Simulation summary

According to HSE06 (relaxed in HSE06), hydrogen interstitial defect in amorphous In-Sn-Zn oxide of metal composition In:Sn:Zn = 4:1:1 (simulation cell of 150 atoms, sample ID 6) (remark: a learned potential made the glass; the activation energy is too high, to judge by measurements on In-Ga-Zn oxides) has a long-range E$_m$ from the lowest-energy site in the +1 charge state of 1.57 eV. At the HSE06 level, interstitial H in amorphous In2O3 (in cells of 150 atoms) (simulation cell of 150 atoms, sample ID 5) (remark: a learned potential made the glass; the activation energy is too high, to judge by measurements on In-Ga-Zn oxides) shows a long-range E$_m$ from the lowest-energy site in the +1 charge state of 1.27 eV. According to HISS, H_i defect in amorphous In-W oxide, cation ratio In:W = 5:1 (simulation cell of 165 atoms, sample ID 4) (remark: a learned potential made the glass; the activation energy is too high, to judge by measurements on In-Ga-Zn oxides) has a long-range E$_m$ from the lowest-energy site in the +1 charge state of 1.62 eV. At the HISS level, hydrogen interstitial defect in amorphous In-Ga-Zn oxide of metal composition In:Ga:Zn = 1:3:2 (simulation cell of 168 atoms, sample ID 3) (remark: a learned potential made the glass; the activation energy is too high, to judge by measurements) shows a long-range E$_m$ from the lowest-energy site in the +1 charge state of 1.70 eV. According to HSE06, H_i defect in amorphous In-Hf oxide, cation ratio In:Hf = 5:1 (simulation cell of 155 atoms, sample ID 6) (remark: a learned potential made the glass; the activation energy is too high, to judge by measurements on In-Ga-Zn oxides) has a long-range E$_m$ from the lowest-energy site in the +1 charge state of 1.61 eV. At the HISS level, missing oxygen atom in amorphous In-Ga-Zn oxide with In, Ga and Zn in the atomic ratio 3:2:1 (simulation cell of 174 atoms, sample ID 8) (remark: a learned potential made the glass; not checked against measurements) shows a long-range E$_m$ from the lowest-energy site in the +2 charge state of 1.72 eV.